DFT results

PBEsol on HSE06 geometries gives Mn on Ga's site next to interstitial Be in wurtzite GaN (P63mc) (charge +1, spin 5/2, about Cs symmetry, nucleus: Ga with 4 N at 1.88 to 2.03 Å and 1 Be at 2.27 Å, 3.6 Å from the atom with the most spin, mean of 2 alike) an e²qQ/h for ⁶⁹Ga of 36.8 MHz and an atomic spin population (Voronoi partitioning) of 0.010 electrons.